Computed values

Q: What does r2SCAN meta-GGA give for Sc4As3Se [Cmmm, orthorhombic]?
A: The CIE 1976 lightness is 67, the CIELAB a* is -1, the CIE 1976 b* coordinate is -3 and the chroma C* is 4.

Q: What does r2SCAN meta-GGA give for Pd8SnP2 [C2/m]?
A: The CIE 1976 lightness is 78, the CIELAB a* is -2, the CIE 1976 b* coordinate is 6 and the chroma C* is 6.

Q: What does r²SCAN+rVV10 give for LaYAsTe [R3m, rhombohedral]?
A: The CIE 1976 lightness is 58, the CIELAB a* is -4, the CIE 1976 b* coordinate is -6 and the chroma C* is 7.

Q: What does r2SCAN meta-GGA give for YNi4In6 [I-42m]?
A: The CIE 1976 lightness is 81, the CIELAB a* is -4, the CIE 1976 b* coordinate is 2 and the chroma C* is 4.